With r2SCAN ΔSCF on r2SCAN+rVV10 geometries, we obtain for an O atom (bonded to Mo, and to In of the surface) of intact adsorbed MoO2Cl2 on bare (111) slab of bixbyite-phase In₂O₃ (coverage 0.56 per nm²) (remark: not checked against measurements; at best metastable, as a reacted form is lower) an initial-state term of ΔEB(O 1s) relative to O attached to Mo in MoO₂Cl₂ gas of -0.42 eV.
With PBEsol ΔSCF on HSE06 geometries, we obtain for an O atom (bonded to 3 Si at 1.82 to 1.84 Å; 0.3 Å from the defect's centre; 2.5 Å into the 4H-SiC from the interface) at a C vacancy (charge +1; spin moment 1 μB; 2.2 Å into the 4H-SiC from the interface) in a stack of SiO₂/4H-SiC(112̄0) (remark: atoms' shifts narrowly missed their lab check; one small model of the interface; atoms move off their sites) an initial-state O 1s binding energy shift relative to the same atom in the defect-free structure of 2.56 eV and an O 1s chemical shift due to final-state effects, relative to the same atom in the defect-free system of -0.82 eV.
With r2SCAN ΔSCF on r2SCAN+rVV10 geometries, we obtain for an O atom (in C4H12NO3Si; bonded to 2 O; accepting an H bond from O) of the adsorbed product of the step O-SiH2(NHtBu)* + O3 → O-SiH(NHtBu)(OOOH)* (earlier: SiH2(NHtBu)2 binds at O-H and loses NHtBu as tBuNH2) on hydroxylated α-cristobalite SiO₂(101) (single silanols, 4.9 OH/nm²) (coverage 0.61 per nm²) (remark: not checked against measurements; the product may have lower forms) an initial-state part of the O 1s shift (relative to O bonded to 2 O in gaseous O3) of -4.28 eV.
Calculations on an O atom (in CO; bonded to C) of reacted tricarbonyl(2,3-dimethylbutadiene)ruthenium (split into C8H10O2Ru (on W) and CO (on W)) on bare W(110) slab (coverage 0.88 per nm²) with r2SCAN ΔSCF on r2SCAN+rVV10 geometries (remark: not checked against measurements; other products may be lower) yield an initial-state part of the O 1s shift (relative to O bonded to C in gaseous Ru(dmbd)(CO)3, after adding the adsorbate-free surface's work function) of -0.12 eV.
Calculations on an O atom (bonded to 2 Zr at 1.94 to 1.96 Å with an angle of 164°; 2.5 Å from the defect's centre; 3.3 Å into the amorphous ZrO2 from the interface) at an O vacancy (charge +1; spin moment 1 μB; 5.7 Å into the amorphous ZrO2 from the interface) in a stack of a-ZrO₂/a-Al₂O₃ stack with PBEsol ΔSCF on HSE06 geometries (remark: atoms' shifts narrowly missed their lab check; one small model of the interface) yield an oxygen 1s chemical shift excluding final-state screening, referred to the average photoemission line inside the amorphous ZrO₂ film without the defect of 0.06 eV and a final-state contribution to the O 1s core-level shift relative to the mean line inside defect-free amorphous ZrO₂ of -0.03 eV.
With r2SCAN ΔSCF on r2SCAN+rVV10 geometries, we obtain for an O atom (bonded to C; O-C 1.14 Å; one of 2 alike) of intact adsorbed Cr(CO)6 on hydroxylated m-HfO₂(1̄11) slab with 2.3 singly coordinated and 2.3 bridge-bonded OH groups per nm² of surface (coverage 0.76 per nm²) (remark: not checked against measurements; a bond of the surface opens) an initial-state term of ΔEB(O 1s) relative to O attached to C in Cr(CO)₆ gas of -0.45 eV.